Computed values

| compound | symmetry | system | functional | work function [eV] |
|---|---|---|---|---|
| trigonal VMo3Ga2C2(11-20) surface | P3m1, No. 156 | 4.5-Å-thick slab | r2SCAN meta-GGA | 4.03 |